First-principles data

Calculations on a N atom occupying a P lattice site in BaP4Te2 (Pnma, orthorhombic) (8d site (0.07, 0.01, 0.46), growth conditions most favorable to the defect) with r2SCAN+rVV10 with HSE06 band edges (remark: further charges may be stable) yield a defect formation energy E^f for a mid-gap Fermi level of 1.68 eV.
With r2SCAN+rVV10 with HSE06 band edges, we obtain for antisite Ag on the Sn sublattice in Ag2SnTe2S (Cmc21, orthorhombic) (growth conditions most conducive to defect formation) (remark: further charges may be stable) a defect formation energy E^f for a mid-gap Fermi level of 1.28 eV.
Calculations on antisite Sm on the Pb sublattice in Pb2SmAl3O8 (Pn-3m, cubic) (growth conditions most conducive to defect formation) with r2SCAN with HSE06 band edges (remark: further charges may be stable; The perfect crystal gains by a distortion that a defect or a carrier set off in another calculation, so it is probably unstable at 0 K, and these numbers are for the undistorted form) yield a defect formation energy E^f for a mid-gap Fermi level of 0.51 eV.
Calculations on a vacancy on the Sr sublattice in Sr2Zn2As3 (C2/m, monoclinic) (most favourable growth environment for this defect, position 4i, (x, y, z) = (0.23, 0, 0.84)) with r2SCAN with HSE06 band edges (remark: further charges may be stable) yield a defect formation energy E^f for a mid-gap Fermi level of 0.98 eV.